Computed values

According to ωB97M-V//ωB97X-D3(BJ), the gas-phase ion-pair formation e⁻ + SiEt3 → SiEt2⁻ + C2H5⁺ + e⁻ (remark: not checked against measurements) has a thermochemical reaction threshold ΔE(0 K) of 9.96 eV. According to ωB97M-V//ωB97X-D3(BJ), the gas-phase dissociative ionization e⁻ + MoO2(NEtMe) → MoO(NEtMe) + O⁺ + 2 e⁻ (remark: not checked against measurements) has a thermochemical reaction threshold ΔE(0 K) of 20.27 eV. At the ωB97M-V//ωB97X-D3(BJ) level, the gas-phase dissociative electron attachment e⁻ + TiCp2Cl → TiCp2 + Cl⁻ (remark: not checked against measurements) shows a thermochemical reaction threshold ΔE(0 K) of 0.64 eV. At the PBE0-D3(BJ)//ωB97X-D3(BJ) level, the reaction WOF4(AsH3)(g) + e⁻ → WF4(AsH3)⁺(g) + O(g) + 2e⁻ (remark: not checked against measurements) shows a thermochemical reaction threshold ΔE(0 K) of 14.63 eV. At the PBE0-D3(BJ)//ωB97X-D3(BJ) level, formation of a rearranged CF3CH2⁺ ion via e⁻ + CH3CF3 → CF3CH2⁺ + H + 2e⁻ in the gas phase (parent molecule: 1,1,1-trifluoroethane) shows a thermochemical reaction threshold ΔE(0 K) of 13.29 eV. At the r²SCAN-D4//ωB97X-D3(BJ) level, the gas-phase dissociative electron attachment e⁻ + GaMe2(CF3) → GaMe(CF3) + CH3⁻ (remark: not checked against measurements) shows a thermochemical reaction threshold ΔE(0 K) of 3.15 eV. According to PBE0-D3(BJ)//ωB97X-D3(BJ), the gas-phase dissociative ionization e⁻ + GeCl3(NEt2) → GeCl3 + NEt2⁺ (rearranged) + 2 e⁻ (remark: not checked against measurements) has a thermochemical reaction threshold ΔE(0 K) of 8.05 eV. At the CCSD(T)//ωB97X-D3(BJ) level, the F⁻ + NbF4⁺ ion-pair channel of gas-phase NbF5 under electron impact (remark: not checked against measurements) shows a thermochemical reaction threshold ΔE(0 K) of 10.18 eV. At the r²SCAN-D4//ωB97X-D3(BJ) level, the gas-phase dissociative ionization e⁻ + W(O)Me → WO⁺ + CH3 + 2 e⁻ (remark: not checked against measurements) shows a thermochemical reaction threshold ΔE(0 K) of 10.58 eV. At the ωB97M-V//ωB97X-D3(BJ) level, the Br⁻ + AsCl2⁺ ion-pair channel of gas-phase AsCl2Br under electron impact (remark: not checked against measurements) shows a thermochemical reaction threshold ΔE(0 K) of 7.86 eV. At the PBE0-D3(BJ)//ωB97X-D3(BJ) level, the reaction MnI3(g) + e⁻ → MnI2⁺(g) + I(g) + 2e⁻ (remark: not checked against measurements; includes a large, rough spin-orbit shift) shows a thermochemical reaction threshold ΔE(0 K) of 10.27 eV. At the B2GP-PLYP-D3(BJ)//ωB97X-D3(BJ) level, the gas-phase dissociative ionization e⁻ + Zr(NMe2)(OH) → Zr(OH)⁺ + NMe2 + 2 e⁻ (remark: not checked against measurements; a ground state's spin is unsure) shows a thermochemical reaction threshold ΔE(0 K) of 9.95 eV. According to PBE0-D3(BJ)//ωB97X-D3(BJ), the gas-phase ion-pair formation e⁻ + Si(allyl)Me3 → SiMe3⁺ + allyl⁻ + e⁻ (remark: not checked against measurements) has a thermochemical reaction threshold ΔE(0 K) of 8.91 eV. According to B2GP-PLYP-D3(BJ)//ωB97X-D3(BJ), the electron-attachment-induced fragmentation of vapor-phase SiBrI2 into SiBrI⁻ and neutral I (remark: not checked against measurements) has a thermochemical reaction threshold ΔE(0 K) of -0.02 eV. According to ωB97M-V//ωB97X-D3(BJ), the gas-phase electron-impact dissociative ionization GaCl2(PH3) + e⁻ → Cl⁺ + GaCl(PH3) + 2e⁻ (remark: not checked against measurements) has a thermochemical reaction threshold ΔE(0 K) of 15.24 eV. According to ωB97M-V//ωB97X-D3(BJ), the gas-phase dissociative electron attachment e⁻ + TaCl4(NHMe) → TaCl3(NHMe) + Cl⁻ (remark: not checked against measurements) has a thermochemical reaction threshold ΔE(0 K) of 0.19 eV. At the B2GP-PLYP-D3(BJ)//ωB97X-D3(BJ) level, the gas-phase dissociative ionization e⁻ + HfF4(NMe3) → HfF3(NMe3) + F⁺ + 2 e⁻ (remark: not checked against measurements) shows a thermochemical reaction threshold ΔE(0 K) of 24.44 eV. According to r²SCAN-D4//ωB97X-D3(BJ), the gas-phase dissociative ionization e⁻ + HfH(NMe2)2 → Hf(NMe2)2⁺ + H + 2 e⁻ (remark: not checked against measurements) has a thermochemical reaction threshold ΔE(0 K) of 8.77 eV. According to ωB97M-V//ωB97X-D3(BJ), dissociative electron capture by gaseous IrH(CO)3 to give Ir(CO)3 + H⁻ (remark: not checked against measurements) has a thermochemical reaction threshold ΔE(0 K) of 2.65 eV. According to ωB97M-V//ωB97X-D3(BJ), the gas-phase ion-pair formation e⁻ + LaCl3(SMe2) → LaCl3⁻ + Me2S⁺ + e⁻ (remark: not checked against measurements) has a thermochemical reaction threshold ΔE(0 K) of 8.28 eV. According to B2GP-PLYP-D3(BJ)//ωB97X-D3(BJ), the gas-phase dissociative electron attachment e⁻ + SiH(NSi2H6) → SiH⁻ + NSi2H6 (remark: not checked against measurements) has a thermochemical reaction threshold ΔE(0 K) of 3.55 eV. According to r²SCAN-D4//ωB97X-D3(BJ), dissociative electron capture by gaseous CH3I to give CH3 + I⁻ (remark: not checked against measurements) has a thermochemical reaction threshold ΔE(0 K) of -0.79 eV. According to r²SCAN-D4//ωB97X-D3(BJ), the gas-phase dissociative electron attachment e⁻ + SnMe3I → SnMe3⁻ + I (remark: not checked against measurements) has a thermochemical reaction threshold ΔE(0 K) of 1.49 eV. At the CCSD(T)//ωB97X-D3(BJ) level, the gas-phase dissociative electron attachment e⁻ + WO2(NH2) → WO2 + NH2⁻ (remark: not checked against measurements) shows a thermochemical reaction threshold ΔE(0 K) of 3.82 eV. According to PBE0-D3(BJ)//ωB97X-D3(BJ), the gas-phase electron-impact dissociative ionization SOI2 + e⁻ → I⁺ + SOI + 2e⁻ (remark: not checked against measurements) has a thermochemical reaction threshold ΔE(0 K) of 11.45 eV. According to B2GP-PLYP-D3(BJ)//ωB97X-D3(BJ), the gas-phase dissociative ionization e⁻ + Sb(vinyl)3 → Sb(vinyl)2⁺ + C2H3 + 2 e⁻ (remark: not checked against measurements) has a thermochemical reaction threshold ΔE(0 K) of 9.81 eV. At the CCSD(T)//ωB97X-D3(BJ) level, the gas-phase dissociative electron attachment e⁻ + AsH2(tBu) → AsH(tBu) + H⁻ (remark: not checked against measurements) shows a thermochemical reaction threshold ΔE(0 K) of 2.39 eV. At the CCSD(T)//ωB97X-D3(BJ) level, the gas-phase ion-pair formation e⁻ + SiCl3(OMe) → SiCl3⁻ + OCH3⁺ (rearranged) + e⁻ (remark: not checked against measurements) shows a thermochemical reaction threshold ΔE(0 K) of 9.35 eV. According to PBE0-D3(BJ)//ωB97X-D3(BJ), the gas-phase ion-pair formation e⁻ + Ba(OH) → Ba⁺ + OH⁻ + e⁻ (remark: not checked against measurements) has a thermochemical reaction threshold ΔE(0 K) of 8.08 eV. At the r²SCAN-D4//ωB97X-D3(BJ) level, GeH3⁻ formation through loss of neutral CF3 in DEA to gaseous GeH3(CF3) (remark: not checked against measurements) shows a thermochemical reaction threshold ΔE(0 K) of 1.44 eV. At the B2GP-PLYP-D3(BJ)//ωB97X-D3(BJ) level, the gas-phase dissociative ionization e⁻ + TeH(SiMe3) → Te(SiMe3) + H⁺ + 2 e⁻ (remark: not checked against measurements) shows a thermochemical reaction threshold ΔE(0 K) of 16.23 eV. At the ωB97M-V//ωB97X-D3(BJ) level, the gas-phase dissociative ionization e⁻ + Nb(NtBu)Br3 → Nb(NtBu)Br2 + Br⁺ + 2 e⁻ (remark: not checked against measurements) shows a thermochemical reaction threshold ΔE(0 K) of 15.47 eV.